{"compound": "reaction NH2* → NH* + H* on Ru(0001) precovered with 5.9 NH per nm²", "system": "slab cell with a surface area of 1.02 nm²", "method": "rev-vdW-DF2", "remark": "this method missed its lab check on clean surfaces' barriers; counts from the reactant's rearranged layer", "reverse activation barrier from the separately adsorbed products [eV]": 1.32, "energy of the transition state less that on the clean surface, both relative to the gas [eV]": 0.44}
{"compound": "wurtzite-type Al0.67Sc0.33N with indium substituted on 16.7% of the cation sites", "system": "zero stress, one Al24Sc16In8N48 SQS supercell, best unconstrained minimum-energy path found for switching 48 f.u.", "method": "DFT (LDA)", "remark": "not checked against measurements", "switching barrier [meV per formula unit]": 72.2}
{"compound": "amorphous InGaZnO4 of low density (5.53 g/cm³)", "system": "Zn atom (bonded to 5 O; to 4 O without the defect; 3.95 Å from the defect) at an O vacancy holding one H (charge -1; as H on metal; the missing O was bonded to 3 In and 1 Ga; nearest metals Ga at 2.0 Å, In at 2.2 Å, In at 2.3 Å, In at 2.7 Å and In at 3.0 Å)", "method": "LAK on r²SCAN geometries", "remark": "such values missed their lab check; a learned potential made the glass; metals trap two of the electrons, and in HSE06 such forms are almost never as stable as charge +1; the sign means little, as η is near 1", "quadrupole coupling C_Q of ⁶⁷Zn [MHz]": 24.5}
{"compound": "initially clean bixbyite Y2O3(111) after adsorption of 1.5 HCl/nm²", "system": "reaction HCl(g) → HCl(surface, split or whole), 1.94 nm² slab cell", "method": "HSE06//r²SCAN+rVV10", "remark": "not checked against measurements", "mean reaction energy (from zero up to this coverage) [eV]": -3.10, "mean reaction energy (from 0.5 per nm² up to this coverage) [eV]": -3.04}